tetragonal Nb4VRu (space group P4/mmm) by r2SCAN+SOC -> near-Fermi-level density of states (DOS, window half-width ≈ 0.4 eV) 0.892 states/eV per atom
rhombohedral Co2TiSnO6 (space group R3) by revTPSS -> total magnetic moment per atom 0.60 μB per atom
trigonal Y3PtPd2Sn3 (space group P31m), neutral palladium-on-yttrium antisite (PdY), 27 atoms per supercell, pure elements as reference by r2SCAN meta-GGA -> formation energy 2.84 eV
rhombohedral Sn3P4 (space group R-3m), neutral vacancy on the tin sublattice (VSn) (6-fold site), 28-atom supercell, Sn-rich conditions by PET-OMAD-S (machine-learned potential) -> formation energy 2.16 eV
EuOBr (space group P4/nmm) by HSE06 hybrid DFT (remark: doubtful) -> theoretical band gap 2.33 eV
CaLaYAg (space group P4mm), (110) surface, 10.2 Å film by HSE06 hybrid DFT -> near-Fermi-level density of states (DOS, window half-width ≈ 0.2 eV) 0.768 states/eV per atom
monoclinic Ag2Cr2O7 (space group C2/m), substitutional calcium on the silver site (CaAg), on 1 of 6 sublattice sites by DFT (PBEsol) -> net spin magnetic moment per cell 1 Bohr magnetons, maximum local spin moment 0.168 Bohr magnetons
tetragonal TaW2 (space group I4/mmm), neutral tantalum-on-tungsten antisite (TaW), 27-atom supercell, W-rich conditions by PET-OMat-S (machine-learned potential) -> formation energy 0.43 eV